- C2 Cr1 Fe1 Na6 O14 Si2 (Pm, No. 6): PET-OMat-S+D3(BJ) (machine-learned potential) (remark: not the ground state) volume 12 Å³ per atom
- Ga3 In1 S1 Se3, neutral missing Se atom (V_Se) (next to 1 Ga and 2 In) in a sheet, 32-atom cell: BLYP theoretical widest gap near the Fermi level 1.248 eV, theoretical gap between filled and empty levels 1.248 eV
- Pd5 V1 (Cmmm, No. 65), (100) surface plane, 5.8 Å film: DFT-LDA (remark: doubtful) spin polarisation near the Fermi level 52.98 %
- Cs5HF4 (I4/m), (110) surface, 13.4 Å film: optPBE-vdW ionization potential 3.3 eV
- Pt5 Rh4 (I4/mmm, No. 139), (110) surface plane, 11.6 Å film: r²SCAN theoretical band gap 0.0 eV
- Ag1 Fe1 Y3, (010)-oriented film, about 8 Å thick (on the ordered crystal's own axes), with Cu for the outermost Ag: HSE density of states within about 0.2 eV of the Fermi level 0.647 states/eV per atom, spin polarisation near the Fermi level -5.70 %, largest spin moment on one atom 2.572 μB
- Ca1 Mg1 Pd1, (100)-oriented film, about 14 Å thick: GGA-PBEsol lattice constant a 4.287 Å, lattice constant b 8.423 Å, mean distance to the nearest neighbour 2.790 Å, height between the outermost atoms 13.71 Å
- As8 Hf1 Ti3 W4 (Cm, No. 8): r²SCAN volume 17 Å³ per atom
- P2 Pt2 Sr1 Y1 (P-3m1, No. 164), (11-20) surface plane, 4.1 Å film: GGA-PBEsol work function 3.8 eV
- Mo1 Ta2 Ti6 (P-3, No. 147), (11-20) surface plane, 7.8 Å film: GGA-PBEsol density of states within about 0.2 eV of the Fermi level 1.361 states/eV per atom
- C1 Hf2 Zn1 (R-3m, No. 166), (11-20) surface plane, 8.1 Å film: SG4 theoretical band gap 0.0 eV
- inverse Heusler Mn2CoGa, (110) surface plane, 6.0 Å film: GGA-PBEsol (remark: doubtful) work function 4.8 eV
- Mg1 O3 V1 (Cmcm, No. 63), (010) surface plane, 5.1 Å film: GGA-PBEsol electron affinity 3.5 eV
- Cu2 S1 Se3 Si1 Zn1 (Cm, No. 8), Zn-site Ga (Ga_Zn), 1 in 4: BLYP (remark: doubtful: it includes the strain energy of another functional's geometry) substitution energy 0.9 eV
- BaPdCuGa2 (Cmme), Ni substituting for Pd, 1 in 6: GGA-PBEsol substitution energy 0.9 eV
- Cd2 S3 Se2 Zn3 (Imm2, No. 44), (100) surface plane, 7.9 Å film: WC ionization potential 5.8 eV
- LaYGa2 (P4/mmm), neutral Y-on-Ga antisite, 32-atom cell, from the pure elements: HSE (remark: doubtful: it includes the strain energy of another functional's geometry) formation energy 1.9 eV
- Ca2 Rh2 Sb1 (C2/c, No. 15), (100) surface plane, 19.2 Å film: GGA-PBEsol surface energy 1.2 J/m²
- Cu1 Pd2 Pt6 (P-6m2, No. 187): GGA-PBEsol bulk modulus 250 GPa
- Rh2NiAl (Fm-3m), Au substituting for Ni, 1 in 8: GGA-PBEsol lattice constant a 5.917 Å, mean distance from the doped site to its 8 nearest neighbours 2.662 Å, change in volume per atom 1.831 %
- Mn2Fe5Co (R3m): MEAM (force field) bulk modulus 168 GPa
- Pt9 Sb1 Y2 (P4/mmm, No. 123), Y-site Zr (Zr_Y), 1 in 4: r²SCAN substitution energy -0.2 eV
- La1 Mg2 Pt2 (P4/mmm, No. 123): HSE12s density of states within about 0.4 eV of the Fermi level 0.434 states/eV per atom
- Pt1 S5 Se1 Sn2, neutral missing S atom (V_S) (site 3 of 5) in a sheet, 27-atom cell, from the pure elements: HSE formation energy 1.7 eV
- MgHg2Zn2Te5 (R3m): PET-OMAD-S (machine-learned potential) lowest optical phonon at the zone centre (negative if imaginary) 15.28 cm⁻¹
- Hf6 Pt1 Se2 (P-62m, No. 189): PET-MAD-S 1.6 (machine-learned potential) formation energy -0.8 eV per atom
- Al2 Ga3 P4 Sb1 (R3m, No. 160): r²SCAN hole mass (harmonic mean over directions) 0.222 m_e
- Br6 Cs2 Mn1 (Fm-3m, No. 225), Mn-site Nb (Nb_Mn), 1 in 4: GGA-PBEsol net spin moment of the cell 10 μB, largest spin moment on one atom 3.191 μB
- Ag4 Mg8 Y1 (C2/m, No. 12), Mg-site Li (Li_Mg) (12-fold site), 1 in 16: r²SCAN substitution energy 0.1 eV
- Au1 Mg7 (Fm-3m, No. 225), Mg-site Cd (Cd_Mg) (next to 12 Mg), 1 in 56: GGA-PBEsol (remark: doubtful) density of states within about 0.4 eV of the Fermi level 0.483 states/eV per atom
- Rh3 Y2 Zr1 (P-3m1, No. 164), (10-10) surface plane, 8.2 Å film: HSE density of states within about 0.2 eV of the Fermi level 0.392 states/eV per atom
- Mo6 Nb1 Ta1 (P4/mmm, No. 123), Nb-site Cr (Cr_Nb), 1 in 4: r²SCAN lattice constant a 4.484 Å, lattice constant c 6.342 Å, mean distance from the doped site to its 8 nearest neighbours 2.700 Å, change in volume per atom -1.128 %